Within an independent-particle absorption spectrum (r2SCAN, shifted to HSE06's gap), trigonal Cu5 I6 Li1 (P3m1) is found to have a calculated energy of the absorption threshold above the fundamental gap of 0.10 eV, a Δn at 589 nm of 0.035 and a refractive index at 589 nm of 2.32.
hexagonal As1 Sc4 Te3 (P63/mmc) was studied in r2SCAN, where its shear modulus equals 44 GPa and its modulus of elasticity equals 111 GPa.
Within PBEsol, rock-salt TaC (Fm-3m) is found to have a ρ(300 K) for 8 nm × 8 nm wire of 19.5 μΩ-cm.
Within harmonic phonons in HSE06 (as a correction to r2SCAN's), orthorhombic Bi2 O5 Ti1 (Cmc21) is found to have an E_ZPE from HSE06 phonons of 57.6 meV/atom, a phonon ω_min over cell-doubling q (HSE06, < 0 if imaginary) of 30 cm^-1, a maximum phonon frequency (HSE06) of 924 cm^-1, a HSE06-calculated mean force constant of the titanium sublattice of 560 N/m and a mean vibration frequency ⟨ω⟩ of titanium atoms at the HSE06 level of 382 cm^-1.
Within r2SCAN, trigonal Cd1 Mg2 O3 (P-3m1) is found to have a density of 5.51 g cm⁻³, a decomposition energy (negative if stable) of 56 meV/atom and a cohesive energy of 4.52 eV/atom.
Within HSE06, cubic Ca6 O8 Sn1 (Fm-3m) is found to have a calculated smallest direct band-gap energy E_g,dir of 4.92 eV and a calculated band gap including spin-orbit coupling of 4.90 eV.
monoclinic Br1 Cd1 (C2/m) was studied in HSE06, where its calculated E_g equals 2.90 eV.
Within r2SCAN+rVV10, monoclinic Cu2 Te3 Ti1 (C2/m) (wavelength: 500, thickness: 10) (remark: only rough, in a semimetal) is found to have a principal plasma energy ratio ħω_p,mid/ħω_p,max of 0.40.
Within r2SCAN, monoclinic O5 Pb2 Te1 (1 0 -1) (C2/c) is found to have a γ_surf of 0.46 J m⁻².
MgAlO(BO3) (Pnma) was studied in HSE06, where its calculated smallest direct band-gap energy E_g,dir equals 6.46 eV.
Within HSE06+D3, Ruddlesden-Popper Ba2SnO4 (I4/mmm) is found to have a calculated E_g of 4.69 eV.
orthorhombic B2 Mo1 V1 (Amm2) was studied in r2SCAN, where its cell volume per atom equals 9.7 Å3/atom.
Within DD-r2SCANH, orthorhombic Al4 C1 O4 (Cmc21) is found to have a calculated E_g of 6.62 eV.
Within r2SCANh, tetragonal Ga1 In1 Mg1 O4 (P4122) is found to have a cell volume per atom of 11.1 Å3/atom.
tetragonal Ge10 Rh4 Tm5 (1 0 1) (P4/mbm) was studied in r2SCAN, where its γ_surf equals 1.46 J m⁻².
orthorhombic Mg2 Se4 Sn1 (Pnma) was studied in HSE06, where its calculated smallest direct band-gap energy E_g,dir equals 2.37 eV.